| Crystal | Space group | Case | Theory | Remark | DOS within ~0.4 eV of EF [states/eV per atom] |
|---|---|---|---|---|---|
| Ti₂CN | R3̄m, #166 | V_Ti× (next to 3 C and 3 N), calculated in a cell of 32 atoms | RPBE | - | 0.265 |
| In₃NAs₂ | P3m1, #156 | Ge_As (site 1 of 2), 25% Ge doping | rev-vdW-DF2 | - | 0.204 |
| SrCuOS | Pm | Se substituting for S (next to 1 Cu), 1 in 8 | r2SCAN | doubtful | 0.313 |
| ordered TiSi₀.₇₅Ge₀.₂₅ | P2/m, #10 | Al_Si (site 2 of 3), ε_biaxial = -1%, strain plane (001) in the ordered-cell basis, Al doping level 8.33% | PBE | - | 0.612 |